Simulation summary

At the PBE0-D3(BJ) on r2SCAN+rVV10 geometries level, the reaction Si-CH3 + CH3OH → Si-OCH3 + CH4 of one molecule with one Si-CH3 bond in organosilicate glass (SiCOH) with two methyl groups to three Si (modelled as Si27C18O45H54) (at one 1.83 Å bond picked as typical, with the attacked Si bonded to 3 O and 1 C, and the leaving C to 3 H and 1 Si at angles of 109°, 111° and 112° to the bond) (remark: barely checked against measurements; the glass is a bond-switching model; probably about 0.2 eV too low, to judge by coupled cluster on molecules) shows a ΔE‡ (relative to the separated gas molecule and glass) of 1.85 eV and an activation energy E_a from the lowest-energy pre-reaction state at the bond of 2.25 eV.
According to HSE06-D3(BJ)//r2SCAN+rVV10, the reaction N-H* + Hf(MeCp)2Me(OMe) → N-Hf(MeCp)2(OMe)* + CH4 (Hf(MeCp)2Me(OMe) = methoxo(methyl)bis(methylcyclopentadienyl)hafnium) at a full inhibitor layer of acetic acid (bound by AcOH + NH2* → C2H3O2* + NH3; 4.3 per nm²) on NH₂/NH-terminated amorphous Si₃N₄ (4.3 NH₂/nm², 4.3 NH/nm²) (cell footprint 1.16 nm²) (remark: not checked against measurements; a spectator ligand has slipped on or left its metal; its edge-sharing tetrahedra may be unusually reactive; one patch of a glass that a learned potential made; the slab has a lower form) has an E_TS relative to the separated reactants of 1.91 eV, a ΔE‡ (from the adsorbed state) of 2.78 eV, a ΔE‡ shift of the TS level by the inhibitor (inhibited − uninhibited, best site on each) of 1.99 eV, a ΔE, separated reactants → adsorbed products of 0.70 eV and a ΔE, separated reactants → separated products of -0.21 eV.
At the r2SCAN+rVV10 level, the reaction O-H* + MoO2Cl2 → O-MoO2Cl* + HCl at a full inhibitor layer of aniline (bound by aniline + OH* → C6H6N* + H2O; 3.4 per nm²), less one molecule per cell, on amorphous SiO₂ with 4.1×10¹⁴ OH/cm² (cell footprint 1.45 nm²) (remark: not checked against measurements; one patch of a glass that a learned potential made; the slab has a lower form) shows an E_TS relative to the separated reactants of 0.23 eV, a ΔE‡ (from the adsorbed state) of 0.98 eV, a ΔE, separated reactants → adsorbed products of -0.14 eV and a ΔE, separated reactants → separated products of 0.13 eV.
According to optB88-vdW//r2SCAN+rVV10, the reaction O-H* + Ru(tmm)(CO)3 → O-Ru(CO)3(tmm·H)* (Ru(tmm)(CO)3 = tricarbonyl(trimethylenemethane)ruthenium) at a full inhibitor layer of acetylacetone (enol) (bound by Hacac + OH* → C5H7O2* + H2O; 2.8 per nm²), less one molecule per cell, on Cu₂O(100) with 5.6×10¹⁴ cm⁻² bridging OH (copper native oxide model) (cell footprint 1.43 nm²) (remark: not checked against measurements) has an E_TS relative to the separated reactants of 0.53 eV, a ΔE‡ (from the adsorbed state) of 1.33 eV, a ΔE‡ shift of the TS level by the inhibitor (inhibited − uninhibited, best site on each) of 0.36 eV and a ΔE, separated reactants → adsorbed products of -0.14 eV.
According to r2SCAN+rVV10, the reaction Si-Si + HF → Si-F + H-Si of one molecule with one Si-Si bond in amorphous hydrogenated silicon-rich nitride (SiN:H) with 13 atomic percent hydrogen (simulation cell Si₅₂N₅₆H₁₆) (mean of representative bonds, n = 3) (remark: barely checked against measurements; the glass is a bond-switching model; probably about 0.2 eV too low, to judge by coupled cluster on molecules; many such bonds gave no path) has a ΔE‡ (relative to the separated gas molecule and glass) of 1.46 eV and an activation energy E_a from the lowest-energy pre-reaction state at the bond of 1.78 eV.
According to rev-vdW-DF2//r2SCAN+rVV10, the reaction [C4H9S]* + HfCl4 → Cl* + [C4H9S]HfCl3 at a full inhibitor layer of butanethiol (bound by BuSH → C4H9S* + ½ H2; 6.1 per nm²), less one molecule per cell, on bare Cu(111) (1.48 nm² cell) (remark: not checked against measurements; from a constrained structure, not a true saddle; the products lie above the transition state; the top may be a constrained point on the way into the layer) has an E_TS relative to the separated reactants of 0.61 eV.
According to RPBE//r2SCAN+rVV10, the reaction H2 → H* + H* on clean (110) facet of W (cell footprint 1.13 nm²) (remark: r2SCAN+rVV10 missed its lab check on barriers) has an E_TS relative to the separated reactants of -0.19 eV.
According to ωB97M-V//r2SCAN+rVV10, the reaction Ru(tmm)(CO)3 → Ru(tmm)(CO)2* + CO (Ru(tmm)(CO)3 = tricarbonyl(trimethylenemethane)ruthenium) at a full inhibitor layer of acetic acid (bound by AcOH + OH* → C2H3O2* + H2O; 3.9 per nm²), less one molecule per cell, on amorphous Ta₂O₅ with 4.7×10¹⁴ OH/cm² (cell footprint 1.27 nm²) (remark: not checked against measurements; from a constrained structure, not a true saddle; one patch of a glass that a learned potential made; the slab has a lower form) has an E_TS relative to the separated reactants of 0.64 eV, a ΔE‡ (from the adsorbed state) of 1.86 eV and a ΔE‡ shift of the TS level by the inhibitor (inhibited − uninhibited, best site on each) of 0.01 eV.